DFT results

Crystal  System  Theory  Remark  q_Bader(attacked Zr) [e]  net atomic charge of the leaving O from Bader analysis [e]  Bader charge of the oxygen from the molecule [e]  Partial charge (Bader) on the transferred H [e]
amorphous ZrO2  reaction Zr-O + H2O → Zr-OH + H-O of one molecule with one Zr-O bond, at one 2.02 Å bond picked as typical, with the attacked Zr bonded to 7 O, and the leaving O to 3 Zr at angles of 107° and 145° to the bond, with the molecule beside it, before it reacts  r2SCAN+rVV10  a learned potential made the glass; other bonds change too  2.66  -1.32  -1.35  0.63